{"compound": "CoCuSb3", "space_group": "P63mc", "method": "r2SCAN meta-GGA", "ρ_calc [g/cm3]": 8.024, "average nearest-neighbour interatomic distance [angstrom]": 2.640, "lattice parameter a [angstrom]": 4.229, "unit-cell edge length c [angstrom]": 13.03, "mean first-shell distance ⟨R⟩ for the Sb site [angstrom]": 2.703}
{"compound": "Al2GaP3", "space_group": "Immm, no. 71", "method": "PET-OMat-S (machine-learned potential)", "atomic volume [Å^3/atom]": 17}
{"compound": "CoPd5", "space_group": "R32, no. 155", "system": "pressure: 3 GPa", "method": "MS-PBEl", "atomic volume [Å^3/atom]": 14}
{"compound": "CoFe2Pt", "space_group": "I4/mmm, no. 139", "method": "DFT (PBEsol)", "remark": "doubtful", "magnetocrystalline anisotropy per atom (positive favours an easy axis over an easy plane) [meV/atom]": 0.223, "magnetocrystalline anisotropy constant K (K > 0 for an easy axis) [MJ/m³]": 2.947}